Simulation summary

We ran PBEsol on Au2PdIn3Sn6 [Cm] and found that its near-Fermi-level density of states (DOS, window half-width ≈ 0.4 eV) is 0.428 states/eV per atom.
When a 2D sheet of GaSe is calculated with PBE+D3, the electron affinity is 3.89 eV.
We ran EAM (force field) on Ni2CoPd [P-6m2] and found that its C44 is 44.13 GPa, its VRH Poisson's ratio is 0.343, its aggregate compressional wave velocity VP is 4.815 km s⁻¹, its transverse wave speed cT in a polycrystalline solid is 2.357 km s⁻¹ and its elastic Debye temperature θD is 342.9 K.
When InGaS2 [P-6m2] (on the lattice of InGaSe2) is calculated with HSE03, the calculated lowest direct bandgap is 1.210 eV.